Q: What does r2SCAN+rVV10 give for Sr2Au2Bi in Cmmm (remark: metallic, and in good metals electrons carry most of the heat)?
A: The bulk over shear modulus is 2.15, the longitudinal sound speed is 2.95 km/s, the transverse sound speed is 1.58 km/s, the mean sound speed is 1.76 km/s, the Debye temperature is 173 K and the minimum lattice thermal conductivity is 0.37 W/(m K).